DFT results

Task: estimate the GGA-PBEsol result for TiO$_{2}$ (space group P4$_{2}$/mnm) (rutile-type, (001)[010] shear, all other stress components relaxed) (remark: past the first instability in r2SCAN).
Answer: τ$_{true}$ at shear strain γ = 24.5% 27.6 GPa, τ$_{true}$ at shear strain γ = 28% 30.6 GPa, τ$_{true}$ at shear strain γ = 29.8% 31.7 GPa, τ$_{true}$ at shear strain γ = 30.8% 32.1 GPa, τ$_{true}$ at shear strain γ = 31.5% 31.9 GPa and τ$_{true}$ at shear strain γ = 32.4% 31.3 GPa